| formula | symmetry | functional | conduction-band effective mass [m_e] |
|---|---|---|---|
| tetragonal Zn2HgMgTe4 | I-42m | r²SCAN | 0.12 |